Computed values

Task: estimate the r2SCAN+rVV10 result for perovskite-type SrTiO3 ((110) film at -1% biaxial strain, space group Imm2, pseudocubic axes a ≤ b) (remark: this method missed its lab check; functionals disagree on whether it's polar; the cell is polar, so this may be a frozen ferroelectric's response; r2SCAN+rVV10 missed a lab check of how strain shifts anatase's soft mode; omits the quantum motion that keeps real SrTiO3 non-polar).
Answer: soft-mode share of the a-axis lattice permittivity 0.22 and ratio of the soft-mode dielectric strength to the ionic permittivity along b 0.22